Calculated properties

When a surface Al atom (bonded to 6 Ni and 4 Al, and to N of the adsorbate; 0.1 Å above the adsorbate-free surface's top heavy atom) beside intact adsorbed N2O on NiAl(110) (clean surface) (1.08 nm⁻² coverage) is calculated with r2SCAN+rVV10 (remark: at best metastable, as a reacted form is lower), the Al-Ni bond length (min) is 2.39 Å, the largest bond length d(Al–Ni) is 2.73 Å, the shortest Al–Al bond length is 2.86 Å, the longest Al–Al bond is 3.01 Å and the Al–N bond length to the adsorbate is 1.89 Å.